Simulation summary

Formula	Space group	System	Theory	Remark	Result
triclinic V2OCl4	P-1, triclinic	-	HSE06+D3	-	theoretical least direct gap 2.49 eV; density 3.10 g/cm³
CrS	Cmcm	-	hybrid DFT (HSE06)	-	theoretical least direct gap 1.73 eV
monoclinic Ag2PtZrO5	C2/m, monoclinic	-	DFT (r2SCAN)	-	formation energy -1.35 eV per atom
tetragonal SrCaScO3Cl	P4/nmm, tetragonal	-	r²SCAN+rVV10	-	bulk modulus 91 GPa
orthorhombic BaLa3As3S	Pmmn, orthorhombic	-	DFT (r2SCAN)	-	density 5.51 g/cm³; energy above competing phases 11 meV/atom; cohesive energy 5.15 eV/atom
monoclinic Cr2Ge	C2/m, monoclinic	-	DFT (r2SCAN)	-	density 6.64 g/cm³; energy above competing phases 31 meV/atom; cohesive energy 3.60 eV/atom; states at Fermi level 0.46 per eV per atom
BeCN2	Pnma	-	DFT (r2SCAN)	-	shear modulus 92 GPa; Young's modulus 238 GPa
triclinic Ni3VO5	P-1, triclinic	-	r²SCAN+U	-	magnetic moment 0.11 μB per atom
Cu2Ru2O5	P-1	-	DFT (r2SCAN)	-	formation energy -0.83 eV per atom
Ag2ScRuO5	C2/m	-	DFT (r2SCAN)	-	volume 13.6 Å³ per atom
monoclinic Au2HfO5	P2_1/c, monoclinic	-	PET-MAD, harmonic, on a structure that the potential relaxed and DFT didn't	-	lowest optical phonon at Γ (negative if imaginary) by a learned potential 17 cm⁻¹; highest phonon at Γ without the LO shift by a learned potential 715 cm⁻¹; lowest phonon among the waves that double the cell (negative if imaginary) by a learned potential 9 cm⁻¹; most imaginary phonon (negative, or 0 if there is none) by a learned potential 0 cm⁻¹; top of the phonon spectrum by a learned potential 749 cm⁻¹; mean phonon frequency by a learned potential 355 cm⁻¹
monoclinic FeInMoO6	P2_1, monoclinic	-	r²SCAN+U	-	bulk modulus 95 GPa
orthorhombic BaZrSnO5	Amm2, orthorhombic	-	DFT (r2SCAN)	-	volume 14.1 Å³ per atom
monoclinic ZnSbCl7	P2_1, monoclinic	-	r²SCAN+rVV10	-	theoretical band gap 1.94 eV
monoclinic WRh3As5	P2_1, monoclinic	-	r²SCAN+rVV10	-	formation energy -0.40 eV per atom
orthorhombic InSn2Sb	Pmma, orthorhombic	-	r²SCAN+rVV10	-	magnetic moment 0.00 μB per atom
hexagonal GdIn2O4	P6_3cm, hexagonal	-	DFT (r2SCAN)	-	density 7.31 g/cm³; energy above competing phases 83 meV/atom; cohesive energy 5.24 eV/atom
triclinic Sc2Mn5	P-1, triclinic	-	DFT (r2SCAN)	the magnetic order is undecided	largest atomic moment 3.67 μB; magnetisation 0.14 T; size of the spin polarisation at Fermi level 2 %
orthorhombic Sc3MnC4	Immm, orthorhombic	-	DFT (r2SCAN)	-	largest atomic moment 2.56 μB; magnetisation 0.00 T; size of the spin polarisation at Fermi level 0.00 %; lead of parallel spins over the best other order -43 meV per magnetic atom
monoclinic NiScRhO5	P2_1/c, monoclinic	-	r²SCAN+U	-	density 5.46 g/cm³; energy above competing phases 96 meV/atom; states at Fermi level 0.11 per eV per atom
Zr3Ta3Si2B	P-62m	(10-10) surface	DFT (r2SCAN)	-	work function 3.85 eV
PbAuInO5	P212121	-	r²SCAN+rVV10	-	theoretical band gap 1.07 eV
V4CrRh	P4/nmm	-	DFT (r2SCAN)	-	largest atomic moment 1.61 μB; magnetisation 0.09 T; size of the spin polarisation at Fermi level 42 %
monoclinic AlCrO4F	C2/m, monoclinic	-	r²SCAN+rVV10	-	density 2.99 g/cm³; energy above competing phases 28 meV/atom; cohesive energy 5.31 eV/atom
Sb4B19O2N17Br5F	P1	-	hybrid DFT (HSE06)	-	theoretical band gap 1.43 eV
VRu2B	I-4	-	DFT (r2SCAN)	-	formation energy -0.32 eV per atom
orthorhombic Al2O3	Amm2, orthorhombic	-	DD-r²SCANH	-	excess of the least direct gap over the band gap by DD-r2SCANH 0.06 eV
rhombohedral BiInTe3	R-3m, rhombohedral	-	r²SCAN+rVV10	-	density 7.14 g/cm³; energy above competing phases 27 meV/atom; cohesive energy 2.86 eV/atom; states at Fermi level 0.16 per eV per atom
orthorhombic YThCrCoSi4	Pmmn, orthorhombic	(012) face	DFT (r2SCAN)	-	work function 3.00 eV
SnGeS3	P21/m	-	r²SCAN+rVV10	-	magnetic moment 0.00 μB per atom
Li4AgO3	Pmmm	-	hybrid DFT (HSE06)	-	magnetic moment 0.00 μB per atom
NbWCN	Pmm2	-	DFT (r2SCAN)	-	magnetic moment 0.00 μB per atom